Relaxed structures from a DFT study of SiH2Cl2 adsorbed on Si-terminated C54-TiSi2(111) precovered with 1.7 C6H6 per nm²

They can include metastable forms and reference structures, such as a clean host or a free molecule. Learned potentials proposed many of the starting structures, and made any amorphous part.

A slab (C18Cl2H20Si65Ti32), relaxed in rev-vdW-DF2 with the first 40 atoms held:
137
Lattice="13.9682 0 0 -5.9337 13.0041 0 0 0 25" pbc="T T F"
Si 10.981 0.555 6
Si 1.509 2.181 6
Si 6.006 3.806 6
Si 10.502 5.432 6
Si 1.03 7.057 6
Si 5.526 8.683 6
Si -3.946 10.308 6
Si 0.551 11.934 6
Si 8.08 1.548 6.934
Si -1.392 3.174 6.934
Si 3.104 4.799 6.934
Si 7.601 6.425 6.934
Si -1.871 8.05 6.934
Si 2.625 9.676 6.934
Si 7.122 11.301 6.934
Si -2.35 12.927 6.934
Ti 13.449 0.798 7.256
Ti 3.977 2.423 7.256
Ti 8.473 4.049 7.256
Ti -0.999 5.674 7.256
Ti 3.498 7.3 7.256
Ti 7.994 8.925 7.256
Ti -1.478 10.551 7.256
Ti 3.019 12.176 7.256
Ti 6.051 0.165 8.19
Ti 10.548 1.791 8.19
Ti 1.076 3.416 8.19
Ti 5.572 5.042 8.19
Ti 10.068 6.667 8.19
Ti 0.597 8.293 8.19
Ti 5.093 9.918 8.19
Ti -4.379 11.544 8.19
Si 1.948 1.04 8.512
Si 6.445 2.666 8.512
Si 10.941 4.291 8.512
Si 1.469 5.917 8.512
Si 5.965 7.542 8.512
Si -3.506 9.168 8.512
Si 0.99 10.793 8.512
Si 5.486 12.419 8.512
Si 3.525 3.733 9.442
Si 3.046 8.596 9.447
Si -1.926 11.839 9.449
Si 8.506 0.456 9.452
Si 12.994 2.078 9.455
Si 8.03 5.336 9.457
Si -1.447 6.96 9.455
Si 7.543 10.206 9.456
Si 8.834 2.918 9.734
Si -0.643 4.546 9.73
Si 3.859 6.186 9.736
Si 8.353 7.798 9.736
Si -1.117 9.425 9.735
Si 3.386 11.051 9.743
Si 7.867 12.672 9.728
Si 4.336 1.308 9.764
Si 10.9 0.666 10.531
Si 1.438 2.295 10.524
Si 10.43 5.543 10.54
Si 0.955 7.175 10.529
Si 5.443 8.802 10.529
Si -4.017 10.411 10.532
Si 0.499 12.032 10.529
Si 5.959 3.902 10.553
Ti 6.834 1.512 11.148
Ti 11.303 3.155 11.131
Ti 1.826 4.785 11.144
Ti 6.332 6.416 11.141
Ti -3.139 8.034 11.138
Ti 1.367 9.654 11.148
Ti 5.861 11.287 11.142
Ti -3.635 12.89 11.089
Ti 13.374 0.932 11.897
Ti 8.411 4.191 11.884
Ti -1.088 5.817 11.889
Ti 3.398 7.476 11.893
Ti 7.911 9.065 11.894
Ti -1.558 10.684 11.895
Ti 2.94 12.33 11.894
Ti 3.93 2.555 12.037
Si 4.661 0.191 12.237
Si 4.187 5.157 12.23
Si 9.184 1.859 12.304
Si -0.297 3.486 12.268
Si 8.708 6.731 12.27
Si -0.77 8.347 12.256
Si 3.738 9.998 12.298
Si 8.242 11.599 12.27
Si 11.074 0.481 12.887
Si 1.57 2.097 12.859
Si 6.124 3.867 12.916
Si 10.593 5.349 12.898
Si 1.101 6.957 12.879
Si 5.62 8.621 12.893
Si -3.851 10.213 12.896
Si 0.634 11.879 12.894
H 4.893 2.72 13.573
Si 3.708 1.658 14.506
H 2.792 0.523 14.868
Cl 5.474 1.042 15.572
H 9.816 4.041 15.646
H -2.845 6.948 15.612
H 12.24 3.465 15.717
H 2.568 6.354 15.715
H -0.556 7.906 15.675
C 10.128 3.009 15.825
Cl 3.046 3.231 15.785
H 4.953 5.699 15.846
C 3.335 7.127 15.794
C -2.708 8.019 15.774
C 2.977 8.478 15.835
C -1.421 8.56 15.806
H 1.925 8.768 15.77
C 11.486 2.688 15.869
C 4.68 6.756 15.871
H 9.143 8.43 15.906
C -3.817 8.851 15.94
C 9.162 2.015 16.002
H 8.101 2.266 15.956
H 6.718 7.451 16.039
C 5.666 7.739 15.982
C 5.307 9.092 16.022
C 3.961 9.461 15.951
C -1.242 9.931 16.007
H -0.237 10.358 16.032
H 3.679 10.515 15.975
H 12.943 1.115 16.128
C 11.881 1.368 16.098
H 6.082 9.858 16.108
C -3.638 10.223 16.149
C 9.558 0.697 16.236
C -2.349 10.762 16.186
C 10.916 0.374 16.285
H -4.504 10.874 16.285
H -2.204 11.831 16.349
H 2.866 12.926 16.376
H 5.295 12.348 16.473

A slab (C18Cl2H20Si65Ti32), relaxed in rev-vdW-DF2 with the first 40 atoms held:
137
Lattice="13.9682 0 0 -5.9337 13.0041 0 0 0 25" pbc="T T F"
Si 10.981 0.555 6
Si 1.509 2.181 6
Si 6.006 3.806 6
Si 10.502 5.432 6
Si 1.03 7.057 6
Si 5.526 8.683 6
Si -3.946 10.308 6
Si 0.551 11.934 6
Si 8.08 1.548 6.934
Si -1.392 3.174 6.934
Si 3.104 4.799 6.934
Si 7.601 6.425 6.934
Si -1.871 8.05 6.934
Si 2.625 9.676 6.934
Si 7.122 11.301 6.934
Si -2.35 12.927 6.934
Ti 13.449 0.798 7.256
Ti 3.977 2.423 7.256
Ti 8.473 4.049 7.256
Ti -0.999 5.674 7.256
Ti 3.498 7.3 7.256
Ti 7.994 8.925 7.256
Ti -1.478 10.551 7.256
Ti 3.019 12.176 7.256
Ti 6.051 0.165 8.19
Ti 10.548 1.791 8.19
Ti 1.076 3.416 8.19
Ti 5.572 5.042 8.19
Ti 10.068 6.667 8.19
Ti 0.597 8.293 8.19
Ti 5.093 9.918 8.19
Ti -4.379 11.544 8.19
Si 1.948 1.04 8.512
Si 6.445 2.666 8.512
Si 10.941 4.291 8.512
Si 1.469 5.917 8.512
Si 5.965 7.542 8.512
Si -3.506 9.168 8.512
Si 0.99 10.793 8.512
Si 5.486 12.419 8.512
Si 12.997 2.107 9.441
Si -1.45 6.97 9.448
Si 7.545 10.212 9.449
Si 8.496 0.454 9.455
Si 3.536 3.71 9.458
Si 8.025 5.334 9.455
Si 3.047 8.58 9.457
Si -1.925 11.835 9.451
Si 4.338 1.294 9.735
Si 8.83 2.921 9.733
Si -0.639 4.561 9.734
Si 3.857 6.172 9.736
Si 8.355 7.8 9.733
Si -1.111 9.425 9.741
Si 3.369 11.047 9.73
Si 7.873 12.686 9.762
Si 10.903 0.67 10.516
Si 5.938 3.917 10.547
Si 10.426 5.547 10.534
Si 0.947 7.175 10.531
Si 5.455 8.785 10.536
Si -3.997 10.406 10.529
Si 0.468 12.044 10.53
Si 1.464 2.279 10.55
Ti 6.807 1.528 11.131
Ti 11.299 3.157 11.146
Ti 1.838 4.789 11.142
Ti 6.333 6.408 11.136
Ti -3.128 8.028 11.148
Ti 1.364 9.661 11.14
Ti 5.835 11.266 11.086
Ti -3.599 12.891 11.143
Ti 3.917 2.561 11.892
Ti 8.381 4.191 11.892
Ti -1.098 5.847 11.896
Ti 3.416 7.438 11.895
Ti 7.913 9.057 11.895
Ti -1.559 10.702 11.89
Ti 2.94 12.313 11.904
Ti 13.406 0.929 12.035
Si -0.303 3.528 12.217
Si 8.703 6.719 12.249
Si 8.202 11.567 12.229
Si 4.683 0.227 12.299
Si 9.175 1.861 12.27
Si 4.219 5.102 12.266
Si -0.756 8.371 12.296
Si 3.744 9.972 12.265
Si 11.046 0.479 12.847
Si 1.629 2.221 12.911
Si 6.098 3.704 12.91
Si 10.575 5.331 12.887
Si 1.125 6.99 12.895
Si 5.62 8.593 12.903
Si -3.862 10.245 12.894
Si 0.637 11.853 12.89
H 0.351 1.109 13.598
Si 7.245 12.986 14.485
H 6.353 11.819 14.797
H 6.615 5.49 15.482
H 8.853 6.562 15.596
Cl -4.957 12.409 15.559
H -1.897 4.586 15.728
C 6.699 6.552 15.725
H 9.447 1.251 15.797
Cl 12.432 1.482 15.816
H 7.108 2.11 15.781
H 0.431 3.743 15.751
C 0.244 4.816 15.831
C -1.07 5.293 15.819
C 7.955 7.157 15.783
C 8.607 0.556 15.867
C 7.295 1.037 15.864
C -1.319 6.663 15.941
H 4.565 6.84 15.9
H -2.347 7.035 15.932
C 6.224 0.147 15.961
H 5.197 0.52 15.952
H 2.335 5.338 15.957
C 1.308 5.711 15.954
C 5.549 7.311 15.957
H 3.944 11.818 15.963
C 2.916 12.188 15.966
C 1.058 7.083 16.075
C -0.257 7.558 16.075
C 8.065 8.518 16.081
H 9.047 8.996 16.124
H 2.034 10.222 16.138
H -0.308 11.084 16.14
C 1.846 11.296 16.066
C 0.533 11.777 16.061
H 1.892 7.78 16.178
H -0.452 8.628 16.171
C 5.66 8.671 16.265
C 6.918 9.273 16.332
H 4.761 9.262 16.457
H 7.009 10.333 16.573

A slab (C18Cl2H20Si65Ti32), relaxed in rev-vdW-DF2 with the first 40 atoms held:
137
Lattice="13.9682 0 0 -5.9337 13.0041 0 0 0 25" pbc="T T F"
Si 10.981 0.555 6
Si 1.509 2.181 6
Si 6.006 3.806 6
Si 10.502 5.432 6
Si 1.03 7.057 6
Si 5.526 8.683 6
Si -3.946 10.308 6
Si 0.551 11.934 6
Si 8.08 1.548 6.934
Si -1.392 3.174 6.934
Si 3.104 4.799 6.934
Si 7.601 6.425 6.934
Si -1.871 8.05 6.934
Si 2.625 9.676 6.934
Si 7.122 11.301 6.934
Si -2.35 12.927 6.934
Ti 13.449 0.798 7.256
Ti 3.977 2.423 7.256
Ti 8.473 4.049 7.256
Ti -0.999 5.674 7.256
Ti 3.498 7.3 7.256
Ti 7.994 8.925 7.256
Ti -1.478 10.551 7.256
Ti 3.019 12.176 7.256
Ti 6.051 0.165 8.19
Ti 10.548 1.791 8.19
Ti 1.076 3.416 8.19
Ti 5.572 5.042 8.19
Ti 10.068 6.667 8.19
Ti 0.597 8.293 8.19
Ti 5.093 9.918 8.19
Ti -4.379 11.544 8.19
Si 1.948 1.04 8.512
Si 6.445 2.666 8.512
Si 10.941 4.291 8.512
Si 1.469 5.917 8.512
Si 5.965 7.542 8.512
Si -3.506 9.168 8.512
Si 0.99 10.793 8.512
Si 5.486 12.419 8.512
Si 12.998 2.107 9.443
Si -1.452 6.97 9.447
Si 7.545 10.214 9.449
Si 8.497 0.452 9.456
Si 3.535 3.712 9.458
Si 8.024 5.335 9.454
Si 3.049 8.579 9.455
Si -1.924 11.835 9.451
Si 4.336 1.294 9.728
Si 8.829 2.922 9.731
Si -0.637 4.56 9.739
Si 3.859 6.171 9.737
Si 8.354 7.8 9.731
Si -1.11 9.425 9.742
Si 3.37 11.046 9.732
Si 7.873 12.687 9.762
Si 10.908 0.67 10.524
Si 1.459 2.279 10.546
Si 5.935 3.922 10.544
Si 10.428 5.55 10.535
Si 0.945 7.174 10.524
Si 5.455 8.786 10.533
Si -3.999 10.406 10.526
Si 0.477 12.043 10.547
Ti 6.807 1.533 11.132
Ti 11.298 3.159 11.143
Ti 1.837 4.791 11.145
Ti 6.332 6.41 11.134
Ti -3.128 8.031 11.148
Ti 1.367 9.655 11.135
Ti 5.835 11.266 11.092
Ti -3.599 12.89 11.144
Ti 3.92 2.56 11.887
Ti 8.381 4.191 11.893
Ti -1.1 5.851 11.895
Ti 3.418 7.436 11.892
Ti 7.913 9.058 11.891
Ti -1.56 10.7 11.893
Ti 2.941 12.31 11.905
Ti 13.401 0.93 12.033
Si -0.314 3.535 12.243
Si 8.706 6.719 12.241
Si 8.193 11.568 12.238
Si 4.693 0.22 12.264
Si 9.177 1.86 12.265
Si 4.218 5.1 12.279
Si -0.756 8.372 12.301
Si 3.742 9.971 12.272
Si 11.046 0.472 12.86
Si 1.626 2.255 12.904
Si 6.094 3.705 12.911
Si 10.573 5.327 12.888
Si 1.127 6.999 12.884
Si 5.622 8.592 12.898
Si -3.867 10.253 12.889
Si 0.644 11.831 12.907
H 0.437 1.072 13.546
Si 13.188 0.067 14.511
H 6.285 11.996 14.911
H 6.929 5.559 15.329
H 3.872 0.323 15.405
H 6.3 0.906 15.375
H 9.094 6.757 15.528
C 6.945 6.613 15.615
Cl -4.971 12.371 15.56
C 8.16 7.291 15.719
C 4.214 1.283 15.8
C 5.572 1.609 15.786
Cl 12.652 1.707 15.765
H 0.568 4.318 15.782
H -1.835 4.932 15.763
C 0.276 5.369 15.835
C -1.077 5.717 15.818
H 4.796 6.76 15.759
H 2.308 6.099 15.916
C 1.25 6.369 15.91
C -1.454 7.062 15.88
H -2.512 7.334 15.862
C 5.746 7.291 15.852
C 0.87 7.716 15.977
C -0.482 8.062 15.963
H 1.634 8.495 16.033
H -0.779 9.112 16.009
C 8.181 8.645 16.063
H 9.13 9.181 16.142
C 5.767 8.645 16.206
C 3.284 2.183 16.326
C 6.001 2.836 16.3
H 7.065 3.082 16.305
C 6.985 9.32 16.314
H 2.225 1.915 16.351
H 4.831 9.175 16.396
H 7.007 10.375 16.588
C 3.714 3.406 16.845
C 5.071 3.733 16.834
H 2.989 4.098 17.281
H 5.409 4.681 17.258

A slab (C18Cl2H20Si65Ti32), relaxed in rev-vdW-DF2 with the first 40 atoms held:
137
Lattice="13.9682 0 0 -5.9337 13.0041 0 0 0 25" pbc="T T F"
Si 10.981 0.555 6
Si 1.509 2.181 6
Si 6.006 3.806 6
Si 10.502 5.432 6
Si 1.03 7.057 6
Si 5.526 8.683 6
Si -3.946 10.308 6
Si 0.551 11.934 6
Si 8.08 1.548 6.934
Si -1.392 3.174 6.934
Si 3.104 4.799 6.934
Si 7.601 6.425 6.934
Si -1.871 8.05 6.934
Si 2.625 9.676 6.934
Si 7.122 11.301 6.934
Si -2.35 12.927 6.934
Ti 13.449 0.798 7.256
Ti 3.977 2.423 7.256
Ti 8.473 4.049 7.256
Ti -0.999 5.674 7.256
Ti 3.498 7.3 7.256
Ti 7.994 8.925 7.256
Ti -1.478 10.551 7.256
Ti 3.019 12.176 7.256
Ti 6.051 0.165 8.19
Ti 10.548 1.791 8.19
Ti 1.076 3.416 8.19
Ti 5.572 5.042 8.19
Ti 10.068 6.667 8.19
Ti 0.597 8.293 8.19
Ti 5.093 9.918 8.19
Ti -4.379 11.544 8.19
Si 1.948 1.04 8.512
Si 6.445 2.666 8.512
Si 10.941 4.291 8.512
Si 1.469 5.917 8.512
Si 5.965 7.542 8.512
Si -3.506 9.168 8.512
Si 0.99 10.793 8.512
Si 5.486 12.419 8.512
Si 8.506 0.457 9.448
Si 3.525 3.73 9.444
Si 3.048 8.592 9.447
Si -1.926 11.836 9.448
Si 12.992 2.083 9.455
Si 8.032 5.338 9.459
Si -1.448 6.959 9.454
Si 7.545 10.207 9.458
Si 8.834 2.921 9.735
Si -0.641 4.55 9.736
Si 3.859 6.181 9.736
Si 8.358 7.798 9.743
Si -1.116 9.421 9.736
Si 3.38 11.05 9.736
Si 7.864 12.674 9.727
Si 4.332 1.309 9.761
Si 10.896 0.671 10.527
Si 1.431 2.297 10.52
Si 5.955 3.903 10.55
Si 10.434 5.544 10.53
Si 0.948 7.173 10.527
Si 5.452 8.798 10.54
Si -4.012 10.403 10.547
Si 0.502 12.029 10.527
Ti 6.832 1.511 11.14
Ti 11.305 3.156 11.138
Ti 6.332 6.411 11.139
Ti -3.135 8.027 11.142
Ti 1.366 9.651 11.137
Ti 5.857 11.291 11.137
Ti -3.638 12.891 11.083
Ti 1.83 4.787 11.151
Ti 13.37 0.936 11.904
Ti 8.407 4.187 11.893
Ti -1.079 5.825 11.903
Ti 3.399 7.472 11.881
Ti 7.911 9.067 11.901
Ti -1.558 10.679 11.888
Ti 2.931 12.328 11.886
Ti 3.942 2.551 12.051
Si 4.671 0.182 12.207
Si 8.24 11.6 12.245
Si 9.179 1.852 12.301
Si -0.293 3.488 12.268
Si 4.189 5.161 12.257
Si 8.702 6.731 12.279
Si -0.763 8.348 12.278
Si 3.729 9.998 12.283
Si 11.065 0.468 12.884
Si 1.577 2.11 12.853
Si 6.12 3.855 12.917
Si 10.58 5.342 12.88
Si 1.124 6.982 12.889
Si 5.615 8.621 12.902
Si -3.847 10.224 12.911
Si 0.632 11.854 12.893
H 4.895 2.703 13.603
Si 3.712 1.53 14.47
H 2.801 0.371 14.761
Cl 5.46 0.866 15.531
H -2.692 7.382 15.613
C -1.614 7.256 15.736
H 6.151 7.679 15.723
H -1.22 9.383 15.74
H 0.655 0.349 15.827
H -1.707 5.095 15.757
C -1.061 5.976 15.813
H 8.629 7.597 15.829
C -0.788 8.382 15.802
H 7.277 11.3 15.807
C 13.535 0.432 15.874
C 12.937 1.693 15.944
H -0.405 2.588 15.949
Cl 3.002 3.01 15.85
C 6.656 6.726 15.896
C 0.592 8.224 15.941
H 4.796 11.498 15.918
C 6.809 12.285 15.868
C 5.419 12.395 15.93
H 9.664 0.74 16.045
C 10.752 0.655 15.999
C 11.547 1.805 16.009
H 0.758 4.817 16.006
H 4.817 5.587 16.007
C 0.318 5.815 15.954
C 8.05 6.679 15.958
C 1.146 6.941 16.014
H 1.24 9.102 15.983
H 11.076 2.79 16.056
C 5.908 5.558 16.058
H 2.226 6.816 16.125
C 8.697 5.463 16.192
C 6.556 4.342 16.293
H 9.787 5.429 16.259
H 5.972 3.431 16.433
C 7.95 4.295 16.36
H 8.452 3.343 16.545

A slab (C18Cl2H20Si65Ti32), relaxed in rev-vdW-DF2 with the first 40 atoms held:
137
Lattice="13.9682 0 0 -5.9337 13.0041 0 0 0 25" pbc="T T F"
Si 10.981 0.555 6
Si 1.509 2.181 6
Si 6.006 3.806 6
Si 10.502 5.432 6
Si 1.03 7.057 6
Si 5.526 8.683 6
Si -3.946 10.308 6
Si 0.551 11.934 6
Si 8.08 1.548 6.934
Si -1.392 3.174 6.934
Si 3.104 4.799 6.934
Si 7.601 6.425 6.934
Si -1.871 8.05 6.934
Si 2.625 9.676 6.934
Si 7.122 11.301 6.934
Si -2.35 12.927 6.934
Ti 13.449 0.798 7.256
Ti 3.977 2.423 7.256
Ti 8.473 4.049 7.256
Ti -0.999 5.674 7.256
Ti 3.498 7.3 7.256
Ti 7.994 8.925 7.256
Ti -1.478 10.551 7.256
Ti 3.019 12.176 7.256
Ti 6.051 0.165 8.19
Ti 10.548 1.791 8.19
Ti 1.076 3.416 8.19
Ti 5.572 5.042 8.19
Ti 10.068 6.667 8.19
Ti 0.597 8.293 8.19
Ti 5.093 9.918 8.19
Ti -4.379 11.544 8.19
Si 1.948 1.04 8.512
Si 6.445 2.666 8.512
Si 10.941 4.291 8.512
Si 1.469 5.917 8.512
Si 5.965 7.542 8.512
Si -3.506 9.168 8.512
Si 0.99 10.793 8.512
Si 5.486 12.419 8.512
Si 8.507 0.455 9.457
Si 13.002 2.08 9.456
Si 3.531 3.705 9.456
Si 8.026 5.332 9.456
Si -1.443 6.956 9.456
Si 3.051 8.581 9.457
Si 7.549 10.208 9.456
Si -1.923 11.833 9.457
Si 4.336 1.293 9.735
Si 8.832 2.921 9.736
Si -0.638 4.544 9.74
Si 3.857 6.172 9.741
Si 8.353 7.797 9.733
Si -1.118 9.422 9.737
Si 3.378 11.045 9.736
Si 7.874 12.674 9.742
Si 10.916 0.665 10.539
Si 1.437 2.293 10.529
Si 5.937 3.923 10.537
Si 10.439 5.543 10.548
Si 0.965 7.166 10.541
Si 5.455 8.795 10.528
Si -4.009 10.421 10.54
Si 0.485 12.045 10.545
Ti 6.816 1.532 11.135
Ti 11.314 3.152 11.136
Ti 1.842 4.776 11.139
Ti 6.338 6.408 11.14
Ti -3.134 8.033 11.126
Ti 1.364 9.655 11.134
Ti 5.857 11.278 11.136
Ti -3.613 12.91 11.144
Ti 13.365 0.942 11.91
Ti 3.897 2.562 11.893
Ti 8.388 4.184 11.902
Ti -1.087 5.815 11.898
Ti 3.418 7.438 11.912
Ti 7.923 9.065 11.897
Ti -1.56 10.693 11.898
Ti 2.93 12.311 11.895
Si 4.698 0.225 12.27
Si 9.191 1.843 12.257
Si -0.283 3.477 12.28
Si 4.219 5.095 12.275
Si 8.721 6.72 12.251
Si -0.764 8.354 12.274
Si 3.738 9.974 12.279
Si 8.221 11.604 12.27
Si 11.059 0.437 12.892
Si 1.603 2.106 12.888
Si 6.095 3.7 12.9
Si 10.592 5.307 12.91
Si 1.11 6.949 12.896
Si 5.626 8.603 12.885
Si -3.856 10.238 12.901
Si 0.639 11.828 12.905
H -2.839 8.062 14.784
H 8.819 7.276 15.313
H 7.091 0.422 15.558
H 11.693 2.481 15.586
H 9.38 1.378 15.72
C 12.771 2.397 15.743
H -0.879 4.535 15.705
H 1.788 8.73 15.669
H 2.893 10.956 15.7
H 12.749 0.237 15.813
C 7.225 1.485 15.773
C -0.413 3.552 15.803
Si 10.107 7.807 15.824
C 2.872 8.797 15.787
C 3.493 10.049 15.803
C 13.364 1.139 15.865
H 5.106 1.885 15.867
C 8.509 2.024 15.86
C 6.111 2.307 15.946
H 3.154 6.657 15.882
C 3.639 7.636 15.907
C 4.879 10.14 15.942
H 5.366 11.117 15.944
C 0.776 1.029 16.046
C 0.967 3.445 15.98
H 1.585 4.345 16.015
C 5.026 7.725 16.047
H 1.241 0.045 16.134
C 1.562 2.184 16.1
C 8.682 3.385 16.124
H 5.627 6.818 16.132
C 5.648 8.978 16.063
H 2.642 2.103 16.242
C 6.282 3.669 16.216
H 9.685 3.81 16.197
H 6.732 9.051 16.174
C 7.568 4.206 16.307
H 5.408 4.309 16.357
H 7.706 5.268 16.523
Cl -4.265 9.584 16.803
Cl 10.881 6.441 17.168

A slab (C18Cl2H20Si65Ti32), relaxed in rev-vdW-DF2 with the first 40 atoms held:
137
Lattice="13.9682 0 0 -5.9337 13.0041 0 0 0 27.5" pbc="T T F"
Si 10.981 0.555 6
Si 1.509 2.181 6
Si 6.006 3.806 6
Si 10.502 5.432 6
Si 1.03 7.057 6
Si 5.526 8.683 6
Si -3.946 10.308 6
Si 0.551 11.934 6
Si 8.08 1.548 6.934
Si -1.392 3.174 6.934
Si 3.104 4.799 6.934
Si 7.601 6.425 6.934
Si -1.871 8.05 6.934
Si 2.625 9.676 6.934
Si 7.122 11.301 6.934
Si -2.35 12.927 6.934
Ti 13.449 0.798 7.256
Ti 3.977 2.423 7.256
Ti 8.473 4.049 7.256
Ti -0.999 5.674 7.256
Ti 3.498 7.3 7.256
Ti 7.994 8.925 7.256
Ti -1.478 10.551 7.256
Ti 3.019 12.176 7.256
Ti 6.051 0.165 8.19
Ti 10.548 1.791 8.19
Ti 1.076 3.416 8.19
Ti 5.572 5.042 8.19
Ti 10.068 6.667 8.19
Ti 0.597 8.293 8.19
Ti 5.093 9.918 8.19
Ti -4.379 11.544 8.19
Si 1.948 1.04 8.512
Si 6.445 2.666 8.512
Si 10.941 4.291 8.512
Si 1.469 5.917 8.512
Si 5.965 7.542 8.512
Si -3.506 9.168 8.512
Si 0.99 10.793 8.512
Si 5.486 12.419 8.512
Si 8.505 0.453 9.456
Si 13.001 2.08 9.456
Si 3.528 3.705 9.455
Si 8.028 5.33 9.454
Si -1.447 6.959 9.454
Si 3.05 8.582 9.456
Si 7.547 10.205 9.456
Si -1.925 11.832 9.456
Si 4.336 1.295 9.741
Si 8.832 2.916 9.735
Si -0.642 4.549 9.732
Si 3.857 6.17 9.736
Si 8.353 7.796 9.74
Si -1.119 9.42 9.739
Si 3.377 11.048 9.735
Si 7.874 12.67 9.739
Si 10.914 0.665 10.546
Si 1.449 2.29 10.547
Si 5.934 3.914 10.532
Si 10.43 5.545 10.528
Si 0.959 7.169 10.543
Si 5.459 8.79 10.549
Si -4.012 10.417 10.548
Si 0.477 12.047 10.533
Ti 6.82 1.527 11.139
Ti 11.31 3.156 11.133
Ti 1.843 4.782 11.135
Ti 6.337 6.4 11.13
Ti -3.134 8.026 11.136
Ti 1.362 9.659 11.138
Ti 5.863 11.28 11.137
Ti -3.61 12.904 11.137
Ti 13.368 0.932 11.902
Ti 3.897 2.563 11.908
Ti 8.388 4.186 11.892
Ti -1.083 5.811 11.905
Ti 3.422 7.438 11.895
Ti 7.91 9.063 11.905
Ti -1.563 10.688 11.9
Ti 2.934 12.314 11.903
Si -0.27 3.466 12.225
Si 3.745 9.972 12.247
Si 4.698 0.22 12.28
Si 9.191 1.85 12.273
Si 4.221 5.097 12.267
Si 8.703 6.725 12.283
Si -0.761 8.351 12.278
Si 8.239 11.598 12.271
Si 11.073 0.463 12.905
Si 1.597 2.076 12.911
Si 6.1 3.712 12.89
Si 10.58 5.33 12.885
Si 1.128 6.965 12.9
Si 5.619 8.574 12.912
Si -3.852 10.201 12.91
Si 0.639 11.83 12.891
H 12.599 2.402 15.384
H 0.27 4.269 15.486
H 4.252 6.666 15.542
H 1.963 8.841 15.614
C 12.264 3.407 15.65
C -0.784 4.459 15.705
H 2.453 4.963 15.744
H 4.15 10.029 15.714
H 10.191 2.832 15.847
C 4.508 5.626 15.757
H 6.636 5.996 15.781
C 1.991 9.92 15.783
C 3.217 10.588 15.829
C 10.914 3.65 15.909
C 3.497 4.667 15.869
C 5.846 5.25 15.895
H -0.16 10.119 15.887
C 0.801 10.636 15.932
C -1.212 5.751 16.022
C 3.255 11.972 16.021
C 3.821 3.334 16.132
H -0.493 6.573 16.056
C 0.84 12.022 16.124
H 4.217 12.49 16.06
H 3.03 2.584 16.216
C 6.171 3.915 16.157
C 10.483 4.944 16.222
H -0.093 12.579 16.238
C 2.066 12.688 16.171
H 8.028 0.768 16.31
C 5.158 2.958 16.28
H 7.217 3.618 16.263
C -2.564 5.994 16.28
H 9.425 5.138 16.412
H 5.415 1.916 16.482
H -2.903 7.004 16.518
Cl 12.801 0.196 17.592
H 0.067 2.685 18.4
Si 13.059 1.722 18.961
H 11.734 2.319 19.249
Cl -0.142 0.951 20.704
